Simulation summary

## MgS (Fm-3m), on the lattice of MgSe
PW91 results
computed minimum direct energy gap: 2.424 eV

## TaSbO5 (P2/m, monoclinic), +2.4% biaxial strain in the (001) plane, other dimensions held
DFT-PBEsol results
computed minimum direct energy gap: 0.908 eV

## Cd4S3Se (Amm2, orthorhombic), -1.5% uniaxial strain along [010]
DFT-r2SCAN results
computed minimum direct energy gap: 1.246 eV

## Pb2HfTiO6 (I4mm, tetragonal)
HSE03 results
computed minimum direct energy gap: 3.671 eV

## ScIn2GaO6 (R3)
HSEsol results
computed minimum direct energy gap: 4.087 eV

## rubidium hydroxide (Cmcm, orthorhombic), +4.5% shear strain between [010] and [001]
HSE06@PBE results
computed minimum direct energy gap: 4.989 eV

## Li2AgCl3 (Immm, orthorhombic), +0.8% biaxial strain in the (100) plane
DFT-HSE06 results
computed minimum direct energy gap: 5.239 eV

## B3 zinc oxide
PW91 results
computed minimum direct energy gap: 0.665 eV
measured: band gap = 3.27 eV (zinc blende)

## NaBiTe2 (I41/amd, tetragonal), +2.25% shear strain between [110] and [001]
DFT-HSE06 results
remark: doubtful: the cells may differ in a second way, such as a distortion that only some of them made, so their differences needn't come from the stated change
computed minimum direct energy gap: 1.009 eV

## HZO (Pc, monoclinic), +0.5% biaxial strain in the (010) plane
HSE06@PBE results
computed minimum direct energy gap: 5.771 eV

## SiGeO4 (P21, monoclinic), +1.5% biaxial strain in the (001) plane
DFT-HSE06 results
computed minimum direct energy gap: 6.196 eV

## In6AlGaS8 (Amm2, orthorhombic), +1.2% biaxial strain in the (010) plane
HSE06@PBE results
computed minimum direct energy gap: 1.441 eV